Simulation summary

r²SCAN+U predicts that Ca3CoRhO6 (space group P-1) has a rms displacement along one axis at 298 K (Ca) of 0.079 Å, a rms displacement along one axis at 298 K (Co) of 0.096 Å, a rms displacement along one axis at 298 K (Rh) of 0.058 Å and a rms displacement along one axis at 298 K (O) of 0.091 Å. r2SCAN gives Ag2ScInO4 (space group P-3m1) a rms displacement along one axis at 298 K (Ag) of 0.115 Å, a rms displacement along one axis at 298 K (Sc) of 0.076 Å, a rms displacement along one axis at 298 K (In) of 0.074 Å and a rms displacement along one axis at 298 K (O) of 0.081 Å. r²SCAN+rVV10 predicts that GaC4N2H4Cl3 (space group C2/c) has a rms displacement along one axis at 298 K (Ga) of 0.143 Å, a rms displacement along one axis at 298 K (C) of 0.168 Å, a rms displacement along one axis at 298 K (N) of 0.151 Å, a rms displacement along one axis at 298 K (H) of 0.239 Å and a rms displacement along one axis at 298 K (Cl) of 0.180 Å. r2SCAN predicts that RbCr5S8 (space group C2/m) has a rms displacement along one axis at 298 K (Rb) of 0.166 Å, a rms displacement along one axis at 298 K (Cr) of 0.075 Å and a rms displacement along one axis at 298 K (S) of 0.079 Å. r2SCAN gives γ-zirconium monohydride (space group P42/mmc) a rms displacement along one axis at 298 K (Zr) of 0.081 Å and a rms displacement along one axis at 298 K (H) of 0.133 Å. r2SCAN gives nitratine (nitrate of soda) a rms displacement along one axis at 298 K (Na) of 0.138 Å, a rms displacement along one axis at 298 K (N) of 0.128 Å and a rms displacement along one axis at 298 K (O) of 0.161 Å. r2SCAN predicts that CuAuS4 (space group P2/c) has a rms displacement along one axis at 298 K (Cu) of 0.115 Å, a rms displacement along one axis at 298 K (Au) of 0.086 Å and a rms displacement along one axis at 298 K (S) of 0.095 Å. r²SCAN+rVV10 gives Ba3Sr2CaTe6 (space group C2/m) a rms displacement along one axis at 298 K (Ba) of 0.110 Å, a rms displacement along one axis at 298 K (Sr) of 0.110 Å, a rms displacement along one axis at 298 K (Ca) of 0.119 Å and a rms displacement along one axis at 298 K (Te) of 0.108 Å. r2SCAN predicts that BiInO3 (bismuth indate) (space group R-3) has a rms displacement along one axis at 298 K (Bi) of 0.089 Å, a rms displacement along one axis at 298 K (In) of 0.075 Å and a rms displacement along one axis at 298 K (O) of 0.094 Å. r²SCAN+U gives PtCr2O6 (space group Pnnm) a rms displacement along one axis at 298 K (Pt) of 0.050 Å, a rms displacement along one axis at 298 K (Cr) of 0.057 Å and a rms displacement along one axis at 298 K (O) of 0.068 Å. r²SCAN+rVV10 gives Ca6ZrSe8 (space group Fm-3m) a rms displacement along one axis at 298 K (Ca) of 0.098 Å, a rms displacement along one axis at 298 K (Zr) of 0.093 Å and a rms displacement along one axis at 298 K (Se) of 0.091 Å. r²SCAN+U gives Sr2Ni(BO3)2 (space group C2/m) a rms displacement along one axis at 298 K (Sr) of 0.080 Å, a rms displacement along one axis at 298 K (Ni) of 0.073 Å, a rms displacement along one axis at 298 K (B) of 0.073 Å and a rms displacement along one axis at 298 K (O) of 0.087 Å. r2SCAN gives L11 PtCu (space group R-3m) a rms displacement along one axis at 298 K (Pt) of 0.064 Å and a rms displacement along one axis at 298 K (Cu) of 0.086 Å. r²SCAN+rVV10 gives LaScSe3 (space group Pnma) a rms displacement along one axis at 298 K (La) of 0.095 Å, a rms displacement along one axis at 298 K (Sc) of 0.091 Å and a rms displacement along one axis at 298 K (Se) of 0.089 Å. r2SCAN gives MnPd7 (space group Fm-3m) a rms displacement along one axis at 298 K (Mn) of 0.085 Å and a rms displacement along one axis at 298 K (Pd) of 0.075 Å. r²SCAN+rVV10 predicts that Sc2GeBr2 (space group R-3m) has a rms displacement along one axis at 298 K (Sc) of 0.088 Å, a rms displacement along one axis at 298 K (Ge) of 0.081 Å and a rms displacement along one axis at 298 K (Br) of 0.101 Å. r²SCAN+U gives BaW2O6 (space group C2/m) a rms displacement along one axis at 298 K (Ba) of 0.107 Å, a rms displacement along one axis at 298 K (W) of 0.083 Å and a rms displacement along one axis at 298 K (O) of 0.106 Å. r²SCAN+rVV10 gives La3TiSb5 (space group P63/mcm) a rms displacement along one axis at 298 K (La) of 0.090 Å, a rms displacement along one axis at 298 K (Ti) of 0.089 Å and a rms displacement along one axis at 298 K (Sb) of 0.088 Å. r²SCAN+rVV10 gives SrCu (space group P63/mmc) a rms displacement along one axis at 298 K (Sr) of 0.126 Å and a rms displacement along one axis at 298 K (Cu) of 0.124 Å. r2SCAN predicts that Y2RhSbO7 (space group Imma) has a rms displacement along one axis at 298 K (Y) of 0.069 Å, a rms displacement along one axis at 298 K (Rh) of 0.049 Å, a rms displacement along one axis at 298 K (Sb) of 0.049 Å and a rms displacement along one axis at 298 K (O) of 0.071 Å. r2SCAN gives Tl3ThF7 (space group Cmcm) a rms displacement along one axis at 298 K (Tl) of 0.161 Å, a rms displacement along one axis at 298 K (Th) of 0.090 Å and a rms displacement along one axis at 298 K (F) of 0.150 Å. r2SCAN gives CaSiP2 (space group P41212) a rms displacement along one axis at 298 K (Ca) of 0.109 Å, a rms displacement along one axis at 298 K (Si) of 0.083 Å and a rms displacement along one axis at 298 K (P) of 0.093 Å. r²SCAN+U gives MgFeRhO4 (space group P4122) a rms displacement along one axis at 298 K (Mg) of 0.070 Å, a rms displacement along one axis at 298 K (Fe) of 0.063 Å, a rms displacement along one axis at 298 K (Rh) of 0.052 Å and a rms displacement along one axis at 298 K (O) of 0.070 Å. r²SCAN+U+rVV10 gives KFeBr3 (space group Pnma) a rms displacement along one axis at 298 K (K) of 0.155 Å, a rms displacement along one axis at 298 K (Fe) of 0.125 Å and a rms displacement along one axis at 298 K (Br) of 0.128 Å.